DFT results

isolated slab with 5 metal-atom layers built from bulk ferroelectric Pca21 HfO2 in the (111) orientation, polar along c, F⁻ addition (positive face) paired with O-to-F exchange (negative face), 2 of each per cell, in-plane area 45 Å² / LDA on r2SCAN+rVV10 geometries (remark: not checked against measurements) / energy of the parent bulk crystal relative to the bulk monoclinic (P21/c) phase 48.6 meV per cation / vacuum level offset ΔE_vac (positive polar face minus negative polar face) 0.04 eV
isolated slab with 8 metal-atom layers built from bulk ferroelectric Pca21 ZrO2 in the (111) orientation, polar axis along c, clean surfaces / LDA on r2SCAN+rVV10 geometries (remark: not checked against measurements) / energy of the parent bulk crystal relative to the bulk monoclinic (P21/c) phase 40.1 meV per cation / vacuum level offset ΔE_vac (positive polar face minus negative polar face) -2.33 eV
substrate-free Hf0.5Zr0.5O2 film 8 cation layers thick, cut parallel to the (100) plane of the tetragonal P42/nmc crystal, 3 H2O adsorbed on each side of the slab per 37 Å² cell, Hf and Zr on alternating planes, indexed to a 3.6 × 3.6 × 5.2 Å bulk cell / r2SCAN on r2SCAN+rVV10 geometries (remark: not checked against measurements) / energy of the parent bulk crystal relative to the bulk monoclinic (P21/c) phase 113.7 meV per cation